First-principles data

Task: estimate the DFT-LDA result for PbCdTe2 (Pmn21) (remark: doubtful).
Answer: hole mass (harmonic mean over directions) 0.376 m_e

Q: What does DFT (r2SCAN) give for TiSi5N8 (R-3m)?
A: The hole mass (harmonic mean over directions) is 0.595 m_e.

Task: estimate the DFT (PBEsol) result for ordered AlP0.8As0.2 (I-4).
Answer: hole mass (harmonic mean over directions) 0.326 m_e

Task: estimate the DFT (PBE) result for Rh2O3 (R-3c) (+1.5% biaxial strain in the (10-10) plane).
Answer: hole mass (harmonic mean over directions) 2.427 m_e, energy relative to the unstrained cell 4.453 meV/atom and mean in-plane stress, positive in tension 4.487 GPa

Q: What does DFT (PBEsol) give for HfZr2TiO8 (I-42m) (+1% uniaxial strain along [110])?
A: The hole mass (harmonic mean over directions) is 1.604 m_e, the energy relative to the unstrained cell is -0.080 meV/atom and the uniaxial stress, positive in tension is -0.136 GPa.

Task: estimate the DFT (PBE) result for ordered Sc0.5Ga0.25Al0.25N (C2/m).
Answer: hole mass (harmonic mean over directions) 0.571 m_e

Task: estimate the PBE+D3 result for ordered In0.75Al0.25N (Pm) (biaxially strained by +1.5% in the (100) plane).
Answer: hole mass (harmonic mean over directions) 0.211 m_e

Task: estimate the r2SCAN+D3(BJ) result for LaCuOSe (P4/nmm) (biaxially strained by -0.5% in the (110) plane).
Answer: hole mass (harmonic mean over directions) 0.651 m_e, energy relative to the unstrained cell 0.457 meV/atom and mean in-plane stress, positive in tension -0.715 GPa
In experiments on LaCuOSe (P4/nmm), the hole mass is 1.6 m_e (film, 1.7e+21 carriers per cm³, Mg-doped, degenerate, Drude analysis with Hall data, free-carrier absorption).

Task: estimate the DFT (PBE) result for La2ScAlO6 (P4/mmm).
Answer: hole mass (harmonic mean over directions) 0.753 m_e

Task: estimate the DFT (PBE) result for rock-salt MgS (Fm-3m) (+0.75% biaxial strain in the (111) plane).
Answer: hole mass (harmonic mean over directions) 0.499 m_e

Q: What does DFT (PBE) give for an isolated sheet of ZrPtS2Se2 (+0.8% in-plane biaxial strain)?
A: The hole mass (harmonic mean over directions) is 0.807 m_e, the energy relative to the unstrained cell is 1.110 meV/atom and the mean in-plane stress, positive in tension is 0.628 N/m.

Task: estimate the DFT (r2SCAN) result for YSc3InN5 (Cm) (ε_[010] = +2.4%, uniaxial).
Answer: hole mass (harmonic mean over directions) 0.608 m_e